First-principles data

Formula & Space group & Case & Method & Remark & Result \\
\hline
antiferrodistortive SrTiO$_{3}$ & - & platinum incorporated on the titanium sublattice, charge -1, spin 1/2, about C1 symmetry, nucleus: Ti with 6 O at 1.79 to 2.03 Å, 3.93 Å from the atom with the most spin & DD-PBE0 on HSE06 geometries & hardly checked against measurements for such a metal; some of the distortion may be the host's own & ⁴⁷Ti isotropic hyperfine coupling constant -8.59 MHz; ⁴⁷Ti anisotropic hyperfine coupling b (A∥ = a + 2b) -1.82 MHz \\
rutile TiO2 & P42/mnm & Mo on Ti's site, charge -1, spin 3/2, about D2h symmetry, nucleus: Ti with 6 O at 1.90 to 2.01 Å, 2.95 Å from the atom with the most spin, mean of 2 alike & PBEsol on HSE06 geometries & hardly checked against measurements for such a metal; much of the isotropic part may be the PAW potential's error; the orbital term is left out, and may be large & ⁴⁷Ti isotropic hyperfine coupling constant -0.51 MHz \\
wurtzite AlN & - & titanium-hydrogen pair (Ti$_{Al}$–H$_{i}$), charge -1, spin 1/2, about Cs symmetry, nucleus: Ti with 1 H at 1.73 Å and 4 N at 1.99 to 2.13 Å, part of the defect and with the most spin & DD-PBE0 on HSE06 geometries & transition-metal guests' couplings missed their lab check; much of the isotropic part may be the PAW potential's error; the orbital term is left out, and may be large & ⁴⁷Ti isotropic hyperfine coupling constant 35.7 MHz \\